Computed values

La4Zr3O12 in R-3, chlorine-on-oxygen substitution (ClO) (4-fold site), 1 out of 24 by r2SCAN+D3(BJ)-ATM (remark: doubtful: it includes the strain energy of another functional's geometry) => substitution energy 3.9 eV
Hf3Ta2S3Se7 in P3m1, neutral tantalum-site vacancy (VTa) (site 2 of 2), 45-atom supercell, elemental reference states by HSE06+D3(BJ) (remark: doubtful: it includes the strain energy of another functional's geometry) => formation energy 3.8 eV
Hf2PdSi2 in C2/m, (010) surface, 7.8 Å film by r2SCAN => mean distance to the closest neighbouring atom 2.499 Å, film thickness (nucleus to nucleus) 6.283 Å, minimum distance between any two atoms 2.334 Å
Sr3CaO4 in Pm-3m by SCAN+rVV10 => electron effective mass m* 0.52 m₀
(110)-oriented CsClF surface in I4/mmm, 9.0 Å thick film by HSE06 => calculated band gap 4.9 eV
manganese tetrachloride in P2/c, neutral chlorine self-interstitial (Cl_i), 30-atom supercell by HSE06 => calculated maximum gap around the Fermi energy 1.421 eV, calculated HOMO-LUMO energy gap ΔE_HL 1.421 eV, net magnetic moment of the simulation cell (spin only) 19 μ_B, largest local magnetic moment (spin contribution) 3.746 μ_B
(100)-oriented Ag4Cu surface in I4/m, 9.5 Å thick film by HSE06 (remark: doubtful) => electron work function 3.9 eV
Ba5Bi2P in P-1, lead-on-bismuth substitution (PbBi), 1 out of 8 by MS1 => density of states N(E) averaged over approximately E_F ± 0.4 eV 0.506 states/eV per atom
PuNTe in P4/nmm, antimony-on-tellurium substitution (SbTe), 12.5% Sb doping by rVV10 => density of states N(E) averaged over approximately E_F ± 0.4 eV 1.409 states/eV per atom, spin polarisation of the electronic states near the Fermi level 68.47 %, net magnetic moment of the simulation cell (spin only) 30 μ_B, largest local magnetic moment (spin contribution) 3.684 μ_B
MgZn2HgSSe3 in Pm by MACE-MPA-0 (machine-learned potential) => shear modulus (VRH average) 18.71 GPa, Young's modulus (Voigt–Reuss–Hill average) 49.95 GPa, Γ-point frequency of the computational cell's topmost phonon branch 291.2 cm-1, excess enthalpy over a mechanical mixture of Pm Mg3HgSSe3 and Pm Zn3HgSSe3 2.002 meV per atom, Poisson's ratio (Hill) 0.335, polycrystalline longitudinal elastic wave velocity v_l 3.836 km/s
(010)-oriented SrLaO4 surface in Cm, 6.1 Å thick film by HSE06 => density of states N(E) averaged over approximately E_F ± 0.2 eV 0.647 states/eV per atom
MoNi9Ga2 in P4/mmm, neutral antisite gallium on the molybdenum sublattice (GaMo), 48-atom supercell, elemental reference states by HSE06 (remark: doubtful: it includes the strain energy of another functional's geometry) => formation energy -1.5 eV